Simulation summary

Crystal  Symmetry  Functional  Atomic volume [Å^3/atom]
Ce2CoIr3B4C2  C222  DFT (PBEsol)  12